First-principles data

We ran r2SCAN+SOC on AuAg in #164 and found that its DOS within ~0.2 eV of E_F is 0.290 states/eV per atom and its Fermi-surface average of v_F is 12.61 10⁵ m/s.
We ran HISS on VNi6Bi in #123 ((001) biaxial strain, ε = -2%) and found that its DOS within ~0.2 eV of E_F is 0.433 states/eV per atom, its E_strained − E_unstrained is 7.825 meV/atom and its average in-plane stress (tensile positive) is -5.594 GPa.
We ran rVV10 on HfAuCl6 in #2 and found that its DOS within ~0.2 eV of E_F is 0.602 states/eV per atom, its Hill-averaged shear modulus G_H is 11.87 GPa, its Young's modulus (Voigt–Reuss–Hill average) is 30.96 GPa and its Voigt-Reuss-Hill Poisson ratio ν_VRH is 0.304.
We ran r2SCAN+SOC on Ir2AuZn4 in #65 and found that its DOS within ~0.2 eV of E_F is 0.282 states/eV per atom.